r2SCAN gives an atomically thin sheet of ordered Ba0.5Sr0.5FI (remark: doubtful: the cell and its end members may not have kept one structure) an energy of mixing from SrFI and BaFI as such sheets of 9.908 meV/atom.